According to PET-OMat-S (machine-learned potential), SrPdAu4 (P-6m2) has a lowest zone-center optical phonon frequency (negative if imaginary) of 48.11 cm-1.
At the PET-OMAD-S (machine-learned potential) level, 2H-gallium monoarsenide shows a shear modulus (VRH average) of 36.73 GPa, a VRH-averaged elastic modulus E of 92.73 GPa, a stiffness matrix element C11 of 118.2 GPa, a stiffness matrix element C12 of 47.29 GPa, a stiffness matrix element C13 of 27.87 GPa and a stiffness matrix element C33 of 142.7 GPa. Measurements on GaAs (F-43m) find a Young's modulus of 119 GPa (single crystal). Measurements on GaAs (phase not stated) find a shear modulus of 46.6 GPa (isotropic average).
At the r2SCAN meta-GGA level, cubic CrPdNi₄ (No. 216) (on the lattice of WPdNi4) shows an avg. NN distance rNN of 2.447 Å and an average Cr-site bond length (16 nearest neighbors) of 2.750 Å.
At the vdW-DF-C09 level, tetragonal Ba₃In₂O₆ (No. 139) (-1% biaxial strain in the (110) plane) shows a calculated direct band gap of 1.375 eV.
According to vdW-DF3-opt2, monoclinic ordered Cd₀.₆Zn₀.₄S₀.₂Te₀.₈ (No. 8) (-3.6% biaxial strain in the (010) plane, other dimensions held) has a calculated bandgap energy of 0.83 eV.
At the TASK level, cubic LiNbIrGa (No. 216) shows a conduction-band effective mass of 0.27 m_e.
According to vdW-DF-cx, trigonal Zr₃S₄Te₂ (No. 164) (at 1.5 GPa) has a calculated bandgap energy of 0.00 eV.
According to HSE03, 2H-vanadium(IV) telluride (on the lattice of MoTe2) has a net magnetization of 0.33 μB/atom.
At the DFT (PBEsol) level, tetragonal Co₂HfSi₂ (No. 139) shows a ρλ figure of merit for c-axis transport of 8.097 10⁻¹⁶ Ω m².
According to r2SCAN meta-GGA, monoclinic ordered Ba₂Zn₀.₂₅Cd₀.₇₅ (No. 12) has a volume of 46.3 Å³ per atom.
According to DFT (PBEsol), monoclinic cadmium tetraphosphide (No. 14) has an incompressibility of 65 GPa.
According to DFT (PBEsol), tetragonal TlK₄CuO₂S (No. 123) has a lowest zone-center optical phonon frequency (negative if imaginary) of -44.45 cm-1.
At the WC level, rhombohedral SrAgZnGa (No. 160) shows a volume of 23.0 Å³ per atom.
According to DFT (PBEsol), tetragonal BaRuIrAs₂ (No. 119) has a stiffness matrix element C33 of 105.0 GPa, a stiffness matrix element C44 of 30.70 GPa, a ħω_p (directional average) of 3.380 eV, an intraband plasma frequency ωp (E ∥ ab) of 3.642 eV, an unscreened plasma frequency along c of 2.783 eV and an orientation-averaged ρλ product of 19.54 10⁻¹⁶ Ω m².
According to DFT-LDA, rhombohedral MgSnTe₂ (No. 166) (at 2 GPa) has a volume of 27.3 Å³ per atom.
According to DFT-LDA, Nb5Ag (Cmmm) has a volume of 17.0 Å³ per atom.